DFT results

HSE06, of the electrons alone, at long wavelengths gives Ca$_2$PbSnTe$_4$ (space group P4/mmm, tetragonal) a n of 3.977 and a Δn of 0.201.